Calculated properties

Crystal & Case & Functional & Remark & Change in energy of the proposed path's highest point on going from the clean to the covered surface, both measured from the gas [eV] \\
\hline
the reaction O2* → 2 O* on Ir(211) precovered with 1.6 (MeCp) per nm² & 1.82 nm² cell & optB88-vdW//rev-vdW-DF2 & the same calculation in rev-vdW-DF2 missed its lab check on clean surfaces' barriers; no saddle was found on the path; the clean surface's value is doubtful; the clean surface's cell may differ in width & -0.11 \\